Simulation summary

| crystal | space group | system | functional | remark | result |
|---|---|---|---|---|---|
| BiNiSbO6 | #102 | - | r2SCAN+U | - | average on-site harmonic force constant for bismuth 449 N/m; average on-site harmonic force constant for nickel 193 N/m; average on-site harmonic force constant for antimony 518 N/m; average on-site harmonic force constant for oxygen 218 N/m |
| MnAl2Se3S | P1 | at 300 K | r²SCAN | - | force from third-order IFCs as % of that from second-order IFCs at classical thermal displacements 18; percent of heat-carrying phonon scattering due to four-phonon processes 8; coherences' conductivity κC as a percentage of total lattice thermal conductivity 1 |
| europium ruthenium oxide Eu5Ru2O12 | #12 | temperature: 300 K | r²SCAN | - | median phonon mean free path for heat conduction 67 nm; median group velocity of heat-carrying phonons 2.7 km s⁻¹; thermal-conductivity-weighted median phonon lifetime 18 ps |
| Cs2Li3I5 | C2/m | holes | r2SCAN+SOC | - | maximum PF/τ at 300 K 4.4 ×10¹⁰ W/(m K² s); maximum PF/τ at 600 K 9.2 ×10¹⁰ W/(m K² s); maximum PF/τ at 900 K 12 ×10¹⁰ W/(m K² s) |
| Sr3HfV2O9 | C2 | - | r2SCAN+U and HSE06 | - | longitudinal e_max 2.58 C m⁻²; maximum d33 over all directions 9.8 pC/N; maximum shear piezoelectric coefficient d 18.9 pC/N; hydrostatic piezoelectric strain coefficient (magnitude) 6.3 pC/N; largest longitudinal piezoelectric voltage constant 19.1 mV m/N; highest electromechanical coupling constant K² (thickness mode) 4.1 % |
| potassium lithium bismuth oxide KLi6BiO6 | #166 | temperature: 300 K | r²SCAN | - | force from third-order IFCs as % of that from second-order IFCs at classical thermal displacements 20; percent of heat-carrying phonon scattering due to four-phonon processes 13; coherences' conductivity κC as a percentage of total lattice thermal conductivity 7 |
| potassium sodium beryllium oxide K2Na4Be2O5 | #136 | - | r²SCAN | - | convex hull distance ΔE_hull 0.0 meV atom⁻¹; cohesive energy Ec 4.07 eV per atom; crystal density 2.55 g/cm3 |
| Ag2GeO3 | P212121 | - | r²SCAN | - | strongest infrared line wavenumber 742 cm^-1; integrated intensity of the strongest infrared absorption band 408 km/mol; IR intensity summed over all modes 2695 km/mol; highest longitudinal-optic (LO) polar mode frequency 815 cm^-1 |
| SmPS4 | #142 | temperature: 300 K | r²SCAN | - | a-axis lattice thermal conductivity of a single 100 nm grain 1.2 W/(m·K); b-axis κph within one 100 nm crystallite 1.2 W/(m·K); grain-interior phonon thermal conductivity parallel to c at 100 nm grain size 1.2 W/(m·K) |
| bismuth oxide Bi13O20 | #197 | - | r2SCAN and HSE06 | - | maximum thickness-shear-mode (TSM) coupling coefficient k² 4.8 %; maximum effective transverse piezoelectric stress constant of a clamped thin film 1.09 C m⁻²; maximum energy harvesting figure of merit 2.2 GPa |
| indium tin oxide In3SnO6 | #148 | temperature: 300 K | r²SCAN | metallic, and in good metals electrons carry most of the heat; the lattice part leaves out scattering by electrons, so may be too high | carrier thermal conductivity at 300 K according to the Wiedemann–Franz law 44 W/(m·K); a-axis lattice thermal conductivity of a single 100 nm grain 3.1 W/(m·K); b-axis κph within one 100 nm crystallite 3.1 W/(m·K); grain-interior phonon thermal conductivity parallel to c at 100 nm grain size 2.6 W/(m·K) |
| cadmium zinc tin arsenide CdZnSn2As4 | #82 | - | HSE06+SOC | - | undoped conductivity σ along lattice vector a divided by scattering time τ at 300 K 0.00018 ×10¹⁸ per Ω m s; undoped conductivity σ along lattice vector a divided by scattering time τ at 600 K 0.038 ×10¹⁸ per Ω m s; undoped conductivity σ along lattice vector a divided by scattering time τ at 900 K 0.28 ×10¹⁸ per Ω m s; intrinsic c-axis conductivity normalised by the relaxation time τ at 300 K 0.00017 ×10¹⁸ per Ω m s; intrinsic c-axis conductivity normalised by the relaxation time τ at 600 K 0.037 ×10¹⁸ per Ω m s; intrinsic c-axis conductivity normalised by the relaxation time τ at 900 K 0.27 ×10¹⁸ per Ω m s |
| sodium gold antimonide Na2AuSb | #63 | temperature: 300 K | r2SCAN+rVV10 | - | ω at 50% κph accumulation 25 cm^-1; ω at 90% κph accumulation 119 cm^-1 |
| silver nickel gallium fluoride AgNiGaF6 | #163 | - | r2SCAN+U | - | convex hull distance ΔE_hull 24 meV atom⁻¹; crystal density 4.79 g/cm3 |
| MgGaAlO4 | P4122 | - | r²SCAN | - | static k value 8.8 |
| ZnCN2 | I-42d | at 300 K | r²SCAN | - | median phonon mean free path for heat conduction 45 nm; median group velocity of heat-carrying phonons 2.4 km s⁻¹; thermal-conductivity-weighted median phonon lifetime 18 ps |